TiPt4Se5Te5 [P3m1], P on the Te site (P_Te) (site 2 of 5), 6.67% P by MVS (remark: doubtful) -> total spin moment per cell 0.428 μB
Tl2SeBr6 [I4/m], neutral antisite Se on the Br sublattice (Se_Br) (site 1 of 2), 36-atom cell by HSE06 hybrid DFT -> total spin moment per cell 1 μB
V3Al [Pm-3n], Ti substituting for Al, 1 in 8 by DFT (PBEsol) (remark: doubtful) -> total spin moment per cell 0.000 μB
Li4OsH6 [R-3c], neutral Os vacancy (V_Os), 44-atom cell by DFT-LDA -> total spin moment per cell 2 μB, largest local magnetic moment (spin contribution) 0.536 μB
Cs2Cu3SnF12 [R-3m], neutral Cu vacancy (V_Cu), 36-atom cell by r2SCAN+D3(BJ) (remark: not the ground state; doubtful: the moment doesn't fit the electron count, so bands are partly filled on this k-mesh) -> total spin moment per cell 4.279 μB, largest local magnetic moment (spin contribution) 0.959 μB
Sr4TiCoO8 [Cmmm], neutral Sr vacancy (V_Sr) (site 2 of 2), 28-atom cell by SOGGA -> total spin moment per cell 4.003 μB, largest local magnetic moment (spin contribution) 1.119 μB
V5O12 [P1], Ti on the vanadium site (Ti_V) (site 5 of 5), 20% Ti by DFT (PBEsol) -> total spin moment per cell 0.000 μB, largest local magnetic moment (spin contribution) 0.000 μB
BaCa3Se4 [P4/mmm], neutral Ca vacancy (V_Ca) (site 2 of 2), 32-atom cell by DFT (PBEsol) (remark: doubtful) -> total spin moment per cell 0.362 μB, largest local magnetic moment (spin contribution) 0.043 μB